Calculated properties

Crystal & Space group & Functional & Compression modulus [GPa] \\
\hline
La6PS5 & C2/m & r²SCAN+rVV10 & 85 \\
Cs6OCl4 & #167 & r²SCAN+rVV10 & 16 \\
BaSrMgBi2 & #36 & r²SCAN+rVV10 & 31 \\
Tm2Zn17 & R-3m & r2SCAN & 98 \\
WMo3 & Immm & r2SCAN & 285 \\
K3Cu3Ta2S8 & C2/c & r²SCAN+rVV10 & 21 \\
CeV2Al20 & #227 & r2SCAN & 102 \\
LuYO2(O2) & #8 & r2SCAN & 165 \\